DFT (PBEsol) run on L10 NiFe [P4/mmm], +0.8% uniaxial strain along [001] finished: average lateral strain = -0.282 %
DFT (PBE) run on Ag4AsF [R-3m], keeping the Na4AsF lattice finished: mean density of states in a window of roughly ±0.2 eV centred on EF = 0.192 states/eV per atom
PET-OMAD-S+D3(BJ) (machine-learned potential) run on WS2 [P63/mmc] finished: lowest optical phonon frequency at Γ (imaginary shown as negative) = 33.97 cm-1
DFT (PBEsol) run on Zr4Al3 [P6/mmm], (0001) in-plane biaxial strain of +2.4% finished: theoretical band gap = 0.00 eV [expt.: unstrained Zr4Al3 (P6/mmm): band gap 0 eV (metallic, no gap)]
MACE-MPA-0 (machine-learned potential) run on HfZrTi2O8 [C222], ε_[001] = -0.8%, uniaxial finished: strain energy = 0.399 meV/atom, uniaxial stress (tension positive) = -1.206 GPa
HSE06@PBE run on SrZrO3 [P4mm] finished: theoretical minimum direct band gap = 5.606 eV
r2SCAN meta-GGA run on Ti2TaPd3Si3 [Amm2], [010]–[100] shear strain: +1.5% finished: mean density of states in a window of roughly ±0.2 eV centred on EF = 0.440 states/eV per atom, strain energy = 1.295 meV/atom, τ = 1.861 GPa
DFT (PBEsol) run on Co2Ni3Si10 [I4/mmm] finished: cell volume per atom = 12.7 Å³ per atom
DFT (PBE) run on CdHgS2 [P-4m2] finished: theoretical minimum direct band gap = 0.174 eV
r²SCAN+D3(BJ) run on SbF5 [P63/mmc] finished: effective mass of electrons = 0.77 m_e
WC run on RuNi [Cmmm] finished: net magnetic moment μ = 0.00 μB/atom
DFT (PBE) run on LaCN2Cl [P21/m], +4.5% biaxial strain in the (001) plane, other dimensions held finished: theoretical band gap = 3.17 eV